First-principles data

Task: estimate the optPBE-vdW result for a neutral Rh-on-Ti antisite in Ti3Rh2In3 (space group P-62m) (24-atom cell).
Answer: electronic DOS in a window of about ±0.4 eV centered on the Fermi energy 0.736 states/eV per atom

Q: What does r2SCAN give for tetragonal Ta3Si2 (space group P4/mbm)?
A: The enthalpy of formation is -0.59 eV atom⁻¹.

Task: estimate the PET-MAD-S 1.6 (machine-learned potential) result for rhombohedral Nb2Ta3Al (space group R-3m).
Answer: G_VRH 72.09 GPa, modulus of elasticity (Hill average) 188.2 GPa, single-crystal elastic constant C11 257.1 GPa, single-crystal elastic constant C12 114.5 GPa, single-crystal elastic constant C13 107.7 GPa and single-crystal elastic constant C33 274.2 GPa

Task: estimate the HSE06 result for a neutral Sn vacancy in ZrSnTe4 (space group Imma) (24-atom cell, from the pure elements) (remark: doubtful: it includes the strain energy of another functional's geometry).
Answer: formation enthalpy 1.99 eV

Q: What does PBEsol give for an orthorhombic CuGeNO(010) slab (space group Pmc2_1) (t_film = 6.7 Å)?
A: The surface formation energy is 1.25 J m⁻².

Q: What does HSE06 give for a V_{Ta}^0 center in tetragonal TaNbW6 (space group P4/mmm) (vs. pure elements, 32 atoms/cell) (remark: doubtful: it includes the strain energy of another functional's geometry)?
A: The formation enthalpy is 5.13 eV.

Q: What does PBEsol+DMFT give for a Ti_{Ag}^0 center (site 2 of 2) in orthorhombic K2Ag2TiSe4 (space group C222) (36-atom supercell)?
A: The largest local d moment surviving at long times in the paramagnet is 0.749 Bohr magnetons and the maximum short-time (τ = 0) d-shell moment is 1.583 Bohr magnetons.

Task: estimate the HISS result for Zr3N2 (space group R3m).
Answer: electronic DOS in a window of about ±0.2 eV centered on the Fermi energy 0.471 states/eV per atom

Q: What does r2SCAN+D3(BJ) give for an As_{S} center in trigonal ZrSn2S6 (space group P-31m) (substitution level 1/18)?
A: The substitutional energy is 2.19 eV.

Task: estimate the PBEsol result for tetragonal Pb2ZnReO6 (space group I4/m).
Answer: enthalpy of formation -1.39 eV atom⁻¹

Q: What does PBEsol give for a Mg_{Cu}^0 center (site 4 of 4) in monoclinic Mg3YCu8 (space group Cm) (vs. pure elements, 36 atoms/cell)?
A: The formation enthalpy is 0.53 eV.

Task: estimate the LDA result for the (11-20) surface of U2SbN2 (space group P-3m1) (7.6 Å film).
Answer: electronic DOS in a window of about ±0.2 eV centered on the Fermi energy 2.159 states/eV per atom, spin polarisation near the Fermi level 77.54 % and maximum spin magnetic moment on a single atom 1.059 Bohr magnetons

Task: estimate the PBEsol result for a Cl_{O} center (6-fold site) in monoclinic Ca4O3F2 (space group C2/m) (substitution level 1/9) (remark: doubtful: two programs disagree under PBEsol).
Answer: total spin magnetic moment of the cell 0.926 Bohr magnetons

Q: What does r2SCAN-L give for a Ti_{i}^0 center in rhombohedral Ti7MoC4 (space group R3m) (vs. pure elements, 24 atoms/cell) (remark: doubtful: it includes the strain energy of another functional's geometry)?
A: The formation enthalpy is 4.80 eV.

Q: What does HISS give for Mo substituting for Nb in Ta2NbCN2 (space group P3m1) (1 in 4)?
A: The electronic DOS in a window of about ±0.4 eV centered on the Fermi energy is 0.300 states/eV per atom.

Task: estimate the PBEsol result for a rhombohedral YNi2CuGa4(11-20) slab (space group R-3m) (t_film = 8.1 Å).
Answer: workfunction 4.30 eV

Q: What does BEEF-vdW give for Cd substituting for Hg in a sheet of HgI2 (1 in 8)?
A: The calculated largest spacing between adjacent energy levels near the Fermi level is 2.061 eV and the calculated energy gap between occupied and unoccupied states is 2.061 eV.

Q: What does r2SCAN give for a neutral Pd vacancy (site 2 of 5) in CrPd14Te (space group P4/mmm) (32-atom cell)?
A: The average outward displacement of the defect's nearest neighbors is -0.029 Å and the largest displacement magnitude among host-lattice atoms is 0.060 Å.

Q: What does r2SCAN+rVV10 give for a hexagonal TiCuAl(11-20) slab (space group P-6m2) (t_film = 10.5 Å)?
A: The electronic DOS in a window of about ±0.2 eV centered on the Fermi energy is 0.890 states/eV per atom.

Q: What does PET-OMat-S (machine-learned potential) give for the (11-20) surface of CdHg3ZnTe5 (space group R3m) (4.5 Å film)?
A: The surface formation energy is 0.10 J m⁻².

Q: What does HSE06 give for rhombohedral MnIn2HfO6 (space group R3)?
A: The calculated largest spacing between adjacent energy levels near the Fermi level is 2.295 eV, the calculated energy gap between occupied and unoccupied states is 2.295 eV and the maximum spin magnetic moment on a single atom is 4.585 Bohr magnetons.

Q: What does r2SCAN give for the (100) surface of Hf2N2Se (space group Immm) (7.1 Å film)?
A: The surface formation energy is 1.59 J m⁻².

Q: What does r2SCAN give for the (010) surface of Na6CdGe2 (space group C2/m) (10.4 Å film)?
A: The workfunction is 3.15 eV.

Q: What does r2SCAN give for a V_{In}^0 center (12-fold site) in hexagonal BaPt4In6 (space group P-6m2) (33-atom supercell)?
A: The electronic DOS in a window of about ±0.4 eV centered on the Fermi energy is 0.380 states/eV per atom.